{"formula": "HfSiO4", "sg": "I41/amd", "case": "K on Si's site", "xc": "r2SCAN meta-GGA", "closest potassium–oxygen distance, charge state 0 [Å]": 2.27, "off-centre displacement of the K atom at charge 0 [Å]": 1.44, "closest potassium–oxygen distance, charge state -1 [Å]": 2.27, "off-centre displacement of the K atom at charge -1 [Å]": 0.95, "closest potassium–oxygen distance, charge state -2 [Å]": 2.19, "off-centre displacement of the K atom at charge -2 [Å]": 0.92}
{"formula": "YAG (Y3Al5O12)", "sg": "Ia-3d", "case": "K on Al's site, on the 16a site with 6 O neighbours at a mean 1.92 Å", "xc": "HSE06 hybrid DFT", "remark": "this charge state isn't settled", "closest potassium–oxygen distance, charge state +2 [Å]": 2.33, "off-centre displacement of the K atom at charge +2 [Å]": 0.65, "closest potassium–oxygen distance, charge state 0 [Å]": 2.37, "off-centre displacement of the K atom at charge 0 [Å]": 0.27, "closest potassium–oxygen distance, charge state -1 [Å]": 2.35, "off-centre displacement of the K atom at charge -1 [Å]": 0.17}
{"formula": "PbZrO3", "sg": "Pbam", "case": "K on Pb's site, on the 4h site with 8 O neighbours at a mean 2.73 Å", "xc": "r2SCAN meta-GGA", "closest potassium–oxygen distance, charge state +1 [Å]": 2.71, "off-centre displacement of the K atom at charge +1 [Å]": 0.26}
{"formula": "rhombohedral LiNbO3", "sg": "R3c", "case": "K-for-Li substitution", "xc": "DD-RSH-CAM", "closest potassium–oxygen distance, charge state +4 [Å]": 2.47, "off-centre displacement of the K atom at charge +4 [Å]": 0.55, "closest potassium–oxygen distance, charge state 0 [Å]": 2.33, "off-centre displacement of the K atom at charge 0 [Å]": 0.47}